Formula & Case & Theory & Sn-O Wiberg bond order (bond to the leaving group) & net atomic charge of the tin centre from intrinsic atomic orbitals [e] & Leaving O atom charge (IAO) [e] \\
\hline
third transition state in the aqueous cleavage of the Sn-O bond of SnF3-OSi(OH)3 (a cluster model of a silicate of Sn) by H2O2 (keeping its O-O bond) & 3 further explicit waters, etchant at 1 mol/L, a path on which the metal first binds the new group; at this point: Sn-O breaks & ωB97M-V/SMD//B3LYP-D4 & 0.12 & 2.05 & -0.89 \\
the intermediate in the aqueous cleavage of the Sn-O bond of SnF3-OSn(OH)3 (a cluster model of SnO2) by H3PO4 & 3 further explicit waters, etchant at 1 mol/L, a path on which the metal first binds the new group; at this point: with the bond whole and a new group other than water on the metal & ωB97M-V/SMD//B3LYP-D4 & 0.43 & 2.10 & -0.85 \\